Within GGA-PBEsol, SrGa2Al2 (Imm2) is found to have a unit-cell edge length a of 4.369 Å, a b-axis length of 4.457 Å and a c-axis length of 10.93 Å.